Computed values

Compound, System, Functional, Remark, Result
amorphous In-Zn-O with In:Zn = 1:1, "O atom (bonded to 4 In at 2.08 to 2.28 Å), no defects, quench #3", r2SCAN with semicore states, such values missed their lab check; a learned potential made the glass, quadrupole coupling C_Q of ¹⁷O 2.33 MHz
a 5-layer stack of WS2 in AbA CaC AbA BcB CaC stacking, "sites lettered from the bottom, anions in capitals", optB86b-vdW, not checked against measurements, mean electrostatic potential at layer 2's atoms minus layer 1's (from the bottom) 63.9 mV; mean electrostatic potential at layer 3's atoms minus layer 2's (from the bottom) -57.1 mV; mean electrostatic potential at layer 4's atoms minus layer 3's (from the bottom) -57.7 mV; mean electrostatic potential at layer 5's atoms minus layer 4's (from the bottom) -64.3 mV